{"formula": "GaAlAsSb", "sg": "Cm", "case": "(010) surface, 13.3 Å film", "xc": "HSE03", "electronic density of states near the Fermi level (within about 0.2 eV) [states/eV per atom]": 0.297}
{"formula": "Si1 W1", "sg": "P4/nmm", "xc": "r2SCAN", "electronic density of states near the Fermi level (within about 0.2 eV) [states/eV per atom]": 0.229, "average electron speed at the Fermi level [10⁵ m/s]": 4.989}
{"formula": "BaTiBi3", "sg": "P63/mmc", "case": "(10-10) surface, 13.0 Å film", "xc": "PBEsol", "electronic density of states near the Fermi level (within about 0.2 eV) [states/eV per atom]": 0.590}
{"formula": "Hf2Rh2Au", "sg": "P4/mbm", "case": "(100) surface, 11.0 Å film", "xc": "BEEF-vdW", "remark": "doubtful", "electronic density of states near the Fermi level (within about 0.2 eV) [states/eV per atom]": 0.549}